Crystal  Symmetry  System  Method  Remark  Surface energy [J m-2]
(110) RuPdP surface  F-43m  3.9 Å film  r2SCAN  -  1.70
(311) BaB6 surface  Pm-3m  3.8 Å film  r2SCAN  -  1.95
(110) CsRbTe3 surface  Cmc21  6.8 Å film  HSE06  -  0.11
(11-20) ScHfN surface  P3m1  8.0 Å film  HISS  doubtful: it includes the strain energy of another functional's geometry  1.94
(101) Zr2TiGa2 surface  P4/mbm  8.3 Å film  HSE06  doubtful: it includes the strain energy of another functional's geometry  2.19
(10-11) CoPt2Cu2 surface  R-3m  9.2 Å film  PBEsol  -  2.12
(110) ZnSn4 surface  Ccce  11.3 Å film  r2SCAN  -  0.28
(100) CaPtGeSi2 surface  I4mm  6.4 Å film  PBEsol  -  1.04
(100) Rb2AsOF5 surface  I4mm  11.8 Å film  SevenNet-0 (machine-learned potential)  -  0.15
MgTiIrGa  F-43m  (110) surface, 15.3 Å film  r2SCAN+D3(BJ)+SOC  doubtful: it includes the strain energy of another functional's geometry  2.19
(0001) TaCo3 surface  P63/mmc  4.1 Å film  r2SCAN  -  2.48
(110) Cu2HgSnS4 surface  Pmn21  10.1 Å film  optB88-vdW  -  0.39
(11-20) In5NP3As surface  R3m  6.1 Å film  PBEsol  -  0.62
(100) LaNiGeN surface  P4/nmm  3.8 Å film  HSE06  doubtful: it includes the strain energy of another functional's geometry  1.09
(010) PtNi2 surface  C2/m  5.5 Å film  PBEsol  -  2.47
(11-20) ZnIn4P4S surface  R3m  4.1 Å film  WC  doubtful: it includes the strain energy of another functional's geometry  0.54
Nb8Pd  Fmmm  (001) surface, 20.6 Å film  PET-OMAD-S (machine-learned potential)  -  2.39
(100) SrPdSi3 surface  I4mm  4.3 Å film  r2SCAN  -  0.94
(100) CaNiRuGe2 surface  I-4m2  6.0 Å film  r2SCAN  -  1.57
(100) BaCu2P2 surface  P4/nmm  4.2 Å film  r2SCAN+D3(BJ)  -  0.88
(110) Nb2Au3 surface  I4/mmm  8.1 Å film  HSE06  doubtful: it includes the strain energy of another functional's geometry  1.70
(110) Ca3Pd2Au surface  P4/mmm  9.9 Å film  LDA  doubtful: it includes the strain energy of another functional's geometry  0.82
(001) NaInSi2O6 surface  C2/c  7.7 Å film  vdW-DF2  doubtful: it includes the strain energy of another functional's geometry  1.35
(010) Rb2Au2SeTe surface  Amm2  14.0 Å film  PET-MAD-S 1.6 (machine-learned potential)  doubtful: the cells may differ in a second way, such as a distortion that only some of them made, so their differences needn't come from the stated change  0.17